Crystal & Symmetry & Case & Theory & Remark & Result \\
\hline
cubic ScNi & Pm-3m & (110) face, film 13.3 angstroms in thickness & MACE-MPA-0 (machine-learned potential) & - & specific surface energy 1.13 J/m^2 \\
Sn7ZnO8 & Amm2 & neutral Sn vacancy (site 5 of 5), 32-atom cell, from the pure elements & PET-OMat-S+D3(BJ) (machine-learned potential) & - & formation enthalpy 3.28 eV \\
V3RhAu & I4mm & Ag substituting for Rh, 1 in 5 & vdW-DF3-opt2 & doubtful: it includes the strain energy of another functional's geometry & substitution energy E$_{sub}$ 1.15 eV \\
monoclinic Sc$_{2}$Zr$_{2}$O$_{7}$ & C2/m & (110) face, film 15.8 angstroms in thickness & mTASK & doubtful: the cells may differ in a second way, such as a distortion that only some of them made, so their differences needn't come from the stated change & calculated electronic band gap 5.49 eV \\
rhombohedral barium bismuth oxide & - & (11-20) face, film 6.2 angstroms in thickness & DFT-r2SCAN & - & conduction band minimum below the vacuum level 4.29 eV \\
tetragonal CaAl$_{2}$Te$_{4}$ & P4/nbm & (100) face, film 4.0 angstroms in thickness & r²SCAN+D4 & doubtful: it includes the strain energy of another functional's geometry & specific surface energy 0.27 J/m^2 \\
ZnHgS2 & Pmc21 & - & DFT (LDA) & doubtful: it includes the strain energy of another functional's geometry & energy of mixing ΔE$_{mix}$ (reference states: ZnS and HgS, both in space group P63mc) 14.31 meV/atom \\
tetragonal Ga$_{2}$Te$_{3}$ (gallium sesquitelluride) & I4$_{1}$md & Ti substitutional on Ga ($\mathrm{Ti_{Ga}}$), on 1 of 12 sublattice sites & MGGAC & - & net μ$_{spin}$ per cell 1.027 Bohr magnetons; highest spin moment of any atom 0.964 Bohr magnetons \\